Calculated properties

1. clean TiN(100) versus NH2/NH-terminated amorphous Si3N4 (4.3 and 4.3 nm⁻², respectively), initial uptake of RuO4 after the inhibitor N,N-dimethylaniline (100 Pa; a layer with a one-molecule gap in each cell wherever it stays), P_prec = 10 Pa: transition-state theory on optB88-vdW//r2SCAN+rVV10 (no better than guessing on published processes) (remark: r2SCAN+rVV10 missed its lab check on sticking probabilities; first steps on ideal surfaces, not a film's selectivity; one patch of a glass that a learned potential made; the limits are for a further step that takes 1 s or no time; the slab has a lower form; this approach missed its lab check on selectivity) lower end of the estimated range of log10 of the TiN(100) versus Si3N4 uptake-rate ratio at 350 °C 6.7, upper limit of log10 of the uptake rate on TiN(100) over that on Si3N4 at 350 °C 8.4